Simulation summary

Formula	Symmetry	Theory	Volume per atom [A^3/atom]
CsY$_{10}$O$_{10}$	I4/mmm	r²SCAN+rVV10	23.6